First-principles data

Compound & Space group & Theory & Formation energy from the elements [eV atom⁻¹] \\
\hline
Au$_{3}$CuTeSe & R3m, no. 160 & HSE06+D3 & 0.2 \\